First-principles data

Crystal & Symmetry & System & Method & Remark & Substitution energy [eV] \\
\hline
Ti2WAl & P4/mmm & Ga substituting for Al, 1 in 8 & MACE-MPA-0 (machine-learned potential) & - & -0.2 \\
tetragonal FeIr$_{3}$ & P4/mmm & Ca substituting for Ir (site 1 of 2), 1 in every 24 substituted & r2SCAN & - & 1.4 \\
rhombohedral CoPdGe$_{4}$ & R$\bar{3}$m & Ir substituting for Co, 1 in every 4 substituted & PBEsol & - & -0.1 \\
triclinic CaHBr$_{2}$ & P$\bar{1}$ & I substituting for Br (site 2 of 2), 1 in every 16 substituted & WC & doubtful: it includes the strain energy of another functional's geometry & 0.5 \\
Ti4O5 & I4/m & Nb substituting for Ti, 1 in 16 & r2SCAN & - & 1.8 \\
fct CoPt & - & Ti substituting for Pt, 1 in every 16 substituted & r2SCAN & doubtful & -0.9 \\
tetragonal UAsTe & P4/nmm & Bi substituting for Te, 1 in every 8 substituted & rVV10 & doubtful: it includes the strain energy of another functional's geometry & 1.5 \\
MgHgS2 & P1 & Cd substituting for Mg (site 1 of 2), 1 in 8 & LDA & doubtful: it includes the strain energy of another functional's geometry & 1.5 \\